According to rigid-ion Morse (force field), cubic O₂Sn in Pa-3, #205 (ε_[111] = +1%, uniaxial) has a lowest optical-branch frequency at the BZ center (negative for an imaginary mode) of 127.8 1/cm. According to r²SCAN, AgBC4N4 in P-43m (+0.75% uniaxial strain along [111]) has an energy relative to the unstrained structure of 0.046 meV/atom and an axial stress under uniaxial loading (tensile positive) of 0.097 GPa. At the HSE06 level, ordered Hg₀.₅Zn₀.₅SnAs₂ in I-4, #82 (in the unit cell of HgZnSn₂Sb₄) shows a computed band gap E_g of 0.00 eV. According to LDA, Ta₅W in Cmmm, #65 has an average DOS within approximately ±0.4 eV of the Fermi level of 1.124 states/eV per atom. At the r2SCAN-L level, HfNbSe₂Te₂ in P-3m1, #164 shows an average DOS within approximately ±0.2 eV of the Fermi level of 0.568 states/eV per atom. At the SG4 level, MoRu3Al2 in P4/mmm shows an elastic constant C33 of 356.0 GPa, an elastic constant C44 of 138.6 GPa, a Poisson's ratio (Hill) of 0.302, a polycrystalline P-wave velocity of 6.535 km/s, a transverse wave speed c_T in a polycrystalline solid of 3.480 km/s and a Debye temperature from elastic constants of 484.9 K. According to r²SCAN, AsSc₂Se in P4/mmm, #123 has a K_0 of 91 GPa. At the rVV10 level, KO₂SrTl in C2/m, #12 shows a transverse wave speed c_T in a polycrystalline solid of 1.920 km/s and a Debye temperature from elastic constants of 229.4 K. According to HSE06, C₃Nb₄Ti₂ in P-3m1, #164 has a computed band gap E_g of 0.00 eV. At the PET-OMat-S (machine-learned potential) level, ordered Sn₁.₅GeSi₀.₅N₄ in R3m, #160 (at 3 GPa) shows a volume of 11.4 A^3/atom. According to r²SCAN, ordered ZnS₀.₂₅Se₀.₇₅ in P-4m2, #115 has a volume of 21.9 A^3/atom. At the LDA level, BaGe₂PtZn in I-4m2, #119 shows a volume of 20.2 A^3/atom.